Computed values

## reaction Ir(EtCp)(chd)* → Ir(cyclo[C(CHCH3)CHCHCHCH])(chd)* + H* on Ir(111) precovered with 5.6 CO per nm², 1.61 nm² cell, chd: 1,3-cyclohexadiene
RPBE//rev-vdW-DF2 results
remark: the reactant is unbound in this method, so this means little
Ea from the adsorbed reactant: 1.13 eV

## SiH2I2* → SiHI2* + H* on Br-precovered, Si-terminated tetragonal WSi2(112) (6.4 Br/nm²), 1.24 nm² cell
optB88-vdW//rev-vdW-DF2 results
remark: the same calculation in rev-vdW-DF2 missed its lab check on clean surfaces' barriers; the layer has a lower arrangement that the search missed; the surface itself rearranges; the layer rearranges into a higher form than its reference, and a lower one may exist; it binds differently on the clean surface
transition-state destabilization relative to the clean surface, both energies referenced to the gas (positive = less stable): 1.71 eV

## HfSiO4 (I41/amd), N on O's site next to P on Si's site, charge -1, spin 1/2, about C1 symmetry, nucleus: O with 1 Si at 1.61 Å and 2 Hf at 2.18 to 2.19 Å, 2.19 Å from the atom with the most spin, the higher in isotropic coupling's size of 2 such
DD-PBE0 on HSE06 geometries results
remark: this charge is never the stable one
isotropic ¹⁷O hyperfine constant A_iso: 7.60 MHz
electron–nuclear dipolar coupling constant T for ¹⁷O (A∥ = A_iso + 2T): -1.71 MHz
Voronoi spin population of the atom: 0.046 electrons

## (101)-oriented alpha-cristobalite SiO2 with a silanol number of 4.9 OH/nm2 (all single silanols), reaction O-NbF4* + H2O → O-NbF3(OH)* + HF (co-reactant's ligand exchange; following O-H* + NbF5 → O-NbF4* + HF; the grafted Nb is bonded to one O and one OH of the surface), 1.63 nm² cell
transition-state theory on rev-vdW-DF2//r²SCAN+rVV10 results
remark: r2SCAN+rVV10 missed its lab check on barriers; the products lie above the transition state
log10 of the pseudo-first-order rate constant (s⁻¹) for reaction of a free site with the gas at 1 Torr and 200 °C: 1.9
log10 of the pseudo-first-order rate constant (s⁻¹) for reaction of a free site with the gas at 1 Torr and 300 °C: 1.8
log10 of the pseudo-first-order rate constant (s⁻¹) for reaction of a free site with the gas at 1 Torr and 400 °C: 1.8
log10 k for the surface reaction of the adsorbed reactant (k in s⁻¹, 100 °C): 1.1
log10 k for the surface reaction of the adsorbed reactant (k in s⁻¹, 200 °C): 3.4
log10 k for the surface reaction of the adsorbed reactant (k in s⁻¹, 300 °C): 4.9

## a-InZnO (In:Zn = 5:1), O atom (neighbours In at 2.07 Å (which has 5 O), In at 2.15 Å (6 O), In at 2.18 Å (6 O); 2.62 Å from the defect) at an O vacancy holding one H (charge -1; as H on metal; the missing O was bonded to 4 In; nearest metals In at 1.7 Å, In at 2.4 Å, In at 2.4 Å, In at 2.8 Å and Zn at 3.4 Å)
r²SCAN ΔSCF results
remark: not checked against measurements; a learned potential made the glass; metals trap two of the electrons, and in HSE06 such forms are almost never as stable as charge +1; without the cell's charged background, about 0.2 eV higher per unit of positive charge
O 1s XPS binding energy shift vs. the mean over O atoms in the defect-free film: -0.51 eV

## ordered Hf0.5Zr0.5O2 (P21), Rh_Hf center, an ordered alloy, with the pure elements as reservoirs
HSE06 results
remark: a hybrid suits this metal reservoir poorly; not checked against measurements
formation energy in the -2 charge state with the Fermi level at the valence band maximum: 15.37 eV
formation energy in the -3 charge state with the Fermi level at the valence band maximum: 19.54 eV

## substitutional Ir at a top-layer Si site of the Si-terminated TaSi2(10-12) surface, Ir relaxes off the site
r²SCAN+rVV10 on rescaled rev-vdW-DF2 geometries results
remark: the same calculation in rev-vdW-DF2 missed its lab check on pure metals
formation energy of substitutional Ir on the Si site (referenced to the elemental solids): 1.51 eV
energy change on moving the impurity to this site from an equivalent site 4.2 Å below the surface: 0.17 eV

## W (Im-3m), periodically ordered alloy containing 1 Ga_W per 16 W lattice sites, neutral W15Ga cell of symmetry Pm-3m, in tension along [100], other stresses relaxed
r2SCAN results
energy relative to the unstrained structure at 1% tensile strain: 1.9 meV/atom
energy relative to the unstrained structure at 2.5% tensile strain: 11.3 meV/atom
energy relative to the unstrained structure at 5% tensile strain: 42.2 meV/atom
energy relative to the unstrained structure at 7.5% tensile strain: 87.7 meV/atom
energy relative to the unstrained structure at 10% tensile strain: 141.6 meV/atom
energy relative to the unstrained structure at 12.5% tensile strain: 199.3 meV/atom

## amorphous indium gallium zinc oxide with an atomic ratio of In:Ga:Zn = 2:3:1, metal with a share of the trapped electrons at interstitial H (charge -1; with two electrons trapped on metals)
LAK on r²SCAN geometries results
remark: such values missed their lab check, which had only other elements; a learned potential made the glass; some sites may ionize in a larger cell; some sites aren't minima in HSE06; some sites include a lasting rearrangement of the glass; most sites are probably less stable than at charge +1
mean magnitude of the ¹¹⁵In quadrupolar coupling constant C_Q over the 4 sites coordinated by 5 O: 256 MHz

## HfO2 (Pca21), Ti_Hf-Mg_Hf associate, charge -1, spin 1/2, about C1 symmetry, nucleus: O with 2 Hf at 2.00 to 2.08 Å and 1 Mg at 2.14 Å, 2.66 Å from the atom with the most spin
r²SCAN on HSE06 geometries results
remark: this charge is never the stable one; the electron may be partly the host's own
¹⁷O NQCC: -0.97 MHz
Voronoi spin population of the atom: 0.065 electrons

## cubic diamond (C), N_C-As_C associate, charge +1, spin 1/2, about Cs symmetry, nucleus: C with 4 C at 1.48 to 1.55 Å, 1.48 Å from the atom with the most spin, mean of 2 alike
HSE06 results
carbon-13 contact hyperfine coupling: -27.1 MHz
b(¹³C) (where A∥ = a + 2b): 1.13 MHz
Voronoi spin population of the atom: -0.002 electrons
s contribution to the site's PAW-sphere spin magnetisation: -0.004 electrons
local p-channel spin population (PAW-sphere projection): -0.017 electrons

## clean (010)-oriented NiSi surface (Pnma convention, b shorter than a and c), surface Si atom (bonded to 4 Ni and Si, and to Pt of the adsorbate; 0.1 Å above the adsorbate-free surface's top heavy atom) beside reacted Pt(MeCp)Me3 (split into C2H6Pt (on Ni and Si), C6H7 (on Ni and Si) and CH3 (on Si)), coverage 0.89 per nm²
r²SCAN+rVV10 results
remark: the thin slab distorts; the surface is metastable, as it has a lower form; other products may be lower
smallest bond length d(Si–Ni): 2.28 Å
longest Si-Ni bond distance: 2.46 Å
length of the Si–Si bond: 2.51 Å
Si–Pt(ads) bond length: 2.37 Å

## interstitial nitrogen just below the Al/Ir-terminated (110) surface of IrAl, the most weakly bound atom of an adsorbed layer of 5.9 N atoms/nm² (3 per cell), with the others left on the surface, most stable site up to 2.15 Å deep
BEEF-vdW on rescaled rev-vdW-DF2 geometries results
remark: the same calculation in rev-vdW-DF2 missed its lab check on pure metals; the layer reconstructs the surface, and other reconstructions may be lower; reference state: metastable, as a structure with two adatoms bonded lies lower
ΔE relative to on-surface N: 1.16 eV

## Ti3SiC2 (P63/mmc), Ca migration by the vacancy mechanism, on Si's site, paired with a vacancy of Si
optB86b-vdW on r²SCAN geometries results
remark: not checked against measurements
impurity–vacancy binding energy (positive if attractive): -0.08 eV

## aqueous-phase Si–Br bond cleavage by H2O in a Si(SiH3)3–Br cluster representing silicon after halogen etching, 1 further explicit water, in pure water, associative path
PBE0-D3(BJ)/SMD//B3LYP-D4 results
remark: this method missed its lab check
G_rel of the reactant complex (RC) at 25 °C, with the infinitely separated reactants set to zero: 26.6 kJ/mol
Gibbs free energy of the first transition state (Si-O bond formation) relative to the separated reactants at 25 °C: 27.9 kJ/mol
Gibbs free energy of the intermediate (adduct) relative to the separated reactants at 25 °C: 26.5 kJ/mol
Gibbs energy ΔG of the post-reactive complex relative to the reactants at infinite separation (25 °C): 25.7 kJ/mol

## TaN (P-6m2), La diffusion via vacancies, on Ta's site, paired with a vacancy of Ta
optB86b-vdW on r²SCAN geometries results
remark: not checked against measurements; a structure wasn't relaxed in its final electronic state; activation energies built on it missed their lab check
barrier to migration parallel to the (001) plane: 4.28 eV
upper limit on the migration energy for diffusion in all three dimensions: 4.44 eV
highest transition-state energy among the impurity hops, referenced to the ground-state impurity–vacancy complex: 1.23 eV